Calculated properties

compound  system  method  remark  net Ir growth per cycle at 400 °C [atoms/nm²]
thermal ALD of Ir on Ir(111) from Ir(MeCp)(chd), then NH3, then H2  doses: 10 Pa for 2 s then 100 Pa for 10 s then 100 Pa for 10 s, with 5 s purges, chd: 1,3-cyclohexadiene  a mean-field microkinetic model on r2SCAN+rVV10//rev-vdW-DF2 (worse than guessing on published processes)  this model missed its lab check; the model has no sink for the precursor's carbon, so any that stays limits growth; self-limited growth  1.7